According to LDA+SOC, HfTaN2 (P-6m2) has a density of states within about 0.2 eV of the Fermi level of 0.324 states/eV per atom and a mean Fermi velocity of 4.836 10⁵ m/s. According to DFT-PBE, fcc copper has a density of states within about 0.2 eV of the Fermi level of 0.294 states/eV per atom and a mean Fermi velocity of 11.24 10⁵ m/s. At the DFT-r2SCAN level, Hf2ZrCN2 (P-3m1) shows a density of states within about 0.2 eV of the Fermi level of 0.260 states/eV per atom. At the DFT-PBE level, IrCoNi2Si4 (Pm) ((001)-plane biaxial strain: +2.4%, cell clamped out of plane) shows a density of states within about 0.2 eV of the Fermi level of 0.379 states/eV per atom, an energy relative to the unstrained cell of 18.41 meV/atom and a mean in-plane stress, positive in tension of 9.034 GPa. According to DFT-PBEsol, IrPdGe (P4/nmm) has a density of states within about 0.2 eV of the Fermi level of 0.692 states/eV per atom. According to DFT-PBE, Fe2Sb (P4/nmm) (on the lattice of Fe2As) has a density of states within about 0.2 eV of the Fermi level of 0.901 states/eV per atom, a spin polarisation near the Fermi level of -25.76 % and a largest spin moment on one atom of 1.676 μB. According to rSCAN, NiZnSb (F-43m) has a density of states within about 0.2 eV of the Fermi level of 0.352 states/eV per atom and a mean Fermi velocity of 9.061 10⁵ m/s. According to MS2, CoIr2NiSi4 (Pm) has a density of states within about 0.2 eV of the Fermi level of 0.289 states/eV per atom. According to rev-vdW-DF2, VReSe4 (P-6m2) (at 1.5 GPa) has a density of states within about 0.2 eV of the Fermi level of 0.902 states/eV per atom, a spin polarisation near the Fermi level of 8.05 % and a largest spin moment on one atom of 0.259 μB. According to optB88-vdW, TaSn2Se6 (P-3m1) ((0001)-plane biaxial strain: +3%, cell clamped out of plane) has a density of states within about 0.2 eV of the Fermi level of 0.355 states/eV per atom, an energy relative to the unstrained cell of 18.85 meV/atom and a mean in-plane stress, positive in tension of 3.483 GPa. At the DFT (LDA) level, V3S4Se2 (P-3m1) ([11-20] axis strained by +1.5%, remaining dimensions unchanged) (remark: doubtful) shows a density of states within about 0.2 eV of the Fermi level of 0.788 states/eV per atom. According to DFT-r2SCAN, V2CGe (P63/mmc) (on the lattice of Cr2CGe) has a density of states within about 0.2 eV of the Fermi level of 0.563 states/eV per atom. At the DFT-PBEsol level, YAgGe (P-62m) (ε_[11-20] = -3%, uniaxial) (remark: doubtful: the k-mesh, or the interpolation on it, may be too coarse) shows a density of states within about 0.2 eV of the Fermi level of 0.140 states/eV per atom. At the DFT-r2SCAN level, BaCaNb2O6 (P4/mmm) (+3.6% shear strain between [001] and [110]) shows a density of states within about 0.2 eV of the Fermi level of 0.243 states/eV per atom, an energy relative to the unstrained cell of 3.328 meV/atom and a shear stress of 2.239 GPa. According to WC, CuBiTe2 (R3m) (4 GPa) has a density of states within about 0.2 eV of the Fermi level of 0.644 states/eV per atom and a mean Fermi velocity of 6.337 10⁵ m/s. At the SCAN level, magnesium silicon arsenide (R-3m) shows a density of states within about 0.2 eV of the Fermi level of 0.361 states/eV per atom and a mean Fermi velocity of 6.753 10⁵ m/s. At the DFT-PBEsol level, TiCoSi (P-62m) (ε_biax = -1.5% in the (0001) plane) shows a density of states within about 0.2 eV of the Fermi level of 0.641 states/eV per atom, an energy relative to the unstrained cell of 6.287 meV/atom and a mean in-plane stress, positive in tension of -5.142 GPa. According to vdW-DF-cx, MoSnS3Se (P3m1) (remark: doubtful) has a density of states within about 0.2 eV of the Fermi level of 0.230 states/eV per atom. According to WC, Ni7Pd (Fm-3m) has a density of states within about 0.2 eV of the Fermi level of 1.677 states/eV per atom, a spin polarisation near the Fermi level of -80.06 % and a largest spin moment on one atom of 0.740 μB. At the DFT-PBEsol level, ordered Cd0.5Hg0.5Te (P4/mmm) shows a density of states within about 0.2 eV of the Fermi level of 0.484 states/eV per atom, a mean Fermi velocity of 6.833 10⁵ m/s, a shear modulus (Hill average) of 22.41 GPa, a Young's modulus (Hill average) of 59.55 GPa, an elastic constant C11 of 87.68 GPa and an elastic constant C12 of 51.90 GPa. According to DFT (LDA), CdSiAsCl (P3m1) (remark: doubtful) has a density of states within about 0.2 eV of the Fermi level of 0.255 states/eV per atom. According to PW91, TcN (P63/mmc) has a density of states within about 0.2 eV of the Fermi level of 0.656 states/eV per atom and a mean Fermi velocity of 5.384 10⁵ m/s. According to SCAN, SiIrGe (P6_3/mmc) has a density of states within about 0.2 eV of the Fermi level of 0.704 states/eV per atom. According to DFT (LDA), ordered ZnS0.8Se0.2 (Immm) (remark: doubtful) has a density of states within about 0.2 eV of the Fermi level of 0.181 states/eV per atom. At the revPBE level, Y2FeCo3B4 (C222) ([001] axis strained by +3.6%, remaining dimensions unchanged) shows a density of states within about 0.2 eV of the Fermi level of 0.393 states/eV per atom. At the DFT-PBEsol level, TiTaNbC3 (P3m1) shows a density of states within about 0.2 eV of the Fermi level of 0.322 states/eV per atom. At the DFT-r2SCAN level, Hf2Ni2Sn (P4/mbm) shows a density of states within about 0.2 eV of the Fermi level of 0.385 states/eV per atom. According to WC, Au2Bi (P6_3/mmc) has a density of states within about 0.2 eV of the Fermi level of 0.369 states/eV per atom. At the DFT-r2SCAN level, HfCrN (Cmmm) (+3.38% shear strain between [100] and [001]) shows a density of states within about 0.2 eV of the Fermi level of 0.623 states/eV per atom, a spin polarisation near the Fermi level of 15.52 % and a largest spin moment on one atom of 1.938 μB. According to DFT-PBEsol, HfZr2TaSi4 (Pmmm) (at 3 GPa) has a density of states within about 0.2 eV of the Fermi level of 0.489 states/eV per atom. At the DFT-PBE level, RuCuAg (I4mm) (ε_biax = +0.5% in the (110) plane) shows a density of states within about 0.2 eV of the Fermi level of 0.886 states/eV per atom and a mean Fermi velocity of 3.959 10⁵ m/s. At the GFN1-xTB (tight binding) level, SbB3N4 (P-6m2) (on the lattice of AlB3N4) (remark: doubtful: it relaxed to a cell whose proportions differ from the given one's by over 8%) shows a density of states within about 0.2 eV of the Fermi level of 0.132 states/eV per atom.